First-principles data

Compound & Space group & Method & Remark & E$_f$ [eV/atom] & experiment \\
\hline
In$_2$AlP$_2$As & I$\bar{4}$m2 & DFT-r2SCAN & - & -0.47 & - \\
Sc$_2$Ir$_3$Zn intermetallic & P$\bar{3}$m1 & DFT-r2SCAN & - & -0.84 & - \\
cesium sodium zinc fluoride Cs$_2$NaZnF$_6$ & Fm$\bar{3}$m & DFT-PBEsol & - & -2.40 & - \\
Hf2IrCo3 & R-3m & DFT-r2SCAN & doubtful: the cells may be in different spin or electronic states, so their differences needn't come from the stated change & -0.49 & - \\
Mo3S3Se2Te & Cm & rVV10 & - & -0.70 & - \\
Mg$_4$SeTe$_3$ & Cmmm & DFT (LDA) & - & -0.93 & - \\
Cd2Mg5Te7 & R3m & DFT-r2SCAN & - & -0.92 & - \\
ZnCu3 & Fm-3m & MS-PBEl & - & -0.05 & ZnCu3 (phase not stated): formation enthalpy -30.1 kJ/mol (298 K) \\
Zr$_2$TiPd$_3$Zn$_6$ intermetallic & Imm2 & DFT-HSE06 & - & -0.51 & - \\
Sn$_3$PtS$_4$Se$_2$Te$_2$ & P1 & DFT (LDA) & - & -0.39 & - \\
SrSc$_2$S$_2$Se$_2$ & Cccm & MS2 & doubtful: it includes the strain energy of another functional's geometry & -1.84 & - \\
copper indium antimonide CuInSb & Fmmm & SG4 & - & 0.04 & - \\